Computed values

| crystal | symmetry | case | method | remark | mean atomic volume [Å³/atom] |
|---|---|---|---|---|---|
| CdHgBeTe3 | I4mm, #107 | at 1 GPa | r²SCAN | - | 25.3 |
| CrV3P4 | Pm, #6 | -2% biaxial strain in the (001) plane | PBEsol | - | 12.3 |
| Co6HfTaTiSi6 | Fmm2, #42 | - | r²SCAN | - | 12.7 |
| Ag2ZnAsSeS3 | P1, #1 | - | PBEsol | - | 22.4 |
| Cu2InBi | Pmm2, #25 | - | HSE06 | - | 20.4 |
| Sr2RhNiSi2 | P-4m2 | - | SevenNet-l3i5 (machine-learned potential) | - | 24.7 |
| PdPtAgZn | I4/mmm | - | PET-OMAD-S (machine-learned potential) | - | 14.7 |
| Sn2H2Cl4 | P21/c, #14 | at 1.5 GPa | r²SCAN+rVV10 | - | 22.1 |
| SrCaPb4O10 | P1, #1 | - | r²SCAN | - | 15.2 |
| CdGa2 | I4/mmm, #139 | - | r²SCAN | - | 19.3 |
| TiCoGe | P-62m, #189 | - | r²SCAN | doubtful: it relaxed to a cell whose proportions differ from the given one's by over 8% | 13.8 |
| PtAgF4 | C2/m, #12 | - | SevenNet-0 (machine-learned potential) | - | 16.7 |